When cubic Sc3GaO6 in Ia-3, No. 206 is calculated with Meep, on r2SCAN with the gap of HSE06, the efficiency of a flat lens's zone at 365 nm is 60.2 %. When Sc2Zr2O7 in C2/m is calculated with Meep, on r2SCAN with the gap of HSE06, the efficiency of a flat lens's zone at 365 nm is 53 %.